AlSb (Cmcm), neutral Al vacancy, 32-atom cell by DFT-PBEsol => DOS within ~0.4 eV of E_F 0.366 states/eV per atom
WSiC2 (P63mc, No. 186) by DFT-PBEsol => DOS within ~0.4 eV of E_F 0.393 states/eV per atom
Si8CGe7 (Amm2, No. 38), As dopant on a Ge site (As_Ge) (site 2 of 4), doped with 7.14% arsenic by GFN1-xTB (tight binding) => DOS within ~0.4 eV of E_F 0.098 states/eV per atom
WSiGe (Cmmm, No. 65), Ga dopant on a Si site (Ga_Si), substituted fraction x = 1/12 by DFT-PBE => DOS within ~0.4 eV of E_F 0.202 states/eV per atom
GaAlNAs (R3m, No. 160), neutral antisite As on the N sublattice (As_N), calculated in a cell of 28 atoms by DFT-PBEsol => DOS within ~0.4 eV of E_F 0.140 states/eV per atom
Ti3Co3Ge2Si (P3, No. 143), neutral vacant Co site (Va_Co), calculated in a cell of 27 atoms by DFT-r2SCAN => DOS within ~0.4 eV of E_F 0.644 states/eV per atom
Nb3VC2N2 (P-6m2, No. 187), Bi dopant on a Nb site (Bi_Nb) (next to 3 C and 2 N), doped with 16.7% bismuth by DFT-PBE => DOS within ~0.4 eV of E_F 0.497 states/eV per atom, DOS spin polarization near E_F 1.94 %
TaWS4 (Cm, No. 8), neutral Ta self-interstitial (Ta_i), calculated in a cell of 36 atoms by PBE+D3(BJ) => DOS within ~0.4 eV of E_F 0.130 states/eV per atom
ordered RuCl1.5Br1.5 (Amm2, No. 38), neutral vacant Br site (Va_Br) (site 2 of 2), calculated in a cell of 32 atoms by DFT (LDA) (remark: doubtful: the average over energy may be far from the value at the Fermi level itself, and can even change the other way) => DOS within ~0.4 eV of E_F 0.704 states/eV per atom
Ti3Nb2CN4 (Cm, No. 8) by DFT (LDA) => DOS within ~0.4 eV of E_F 0.398 states/eV per atom
CoNiCu2 (Pmm2, No. 25) by DFT-PBEsol => DOS within ~0.4 eV of E_F 0.950 states/eV per atom, DOS spin polarization near E_F -47.80 %, max. atomic spin moment m_s 1.716 μ_B
TaSiC2 (P63mc, No. 186), neutral antisite Ta on the Si sublattice (Ta_Si), calculated in a cell of 32 atoms by DFT-PBE => DOS within ~0.4 eV of E_F 0.371 states/eV per atom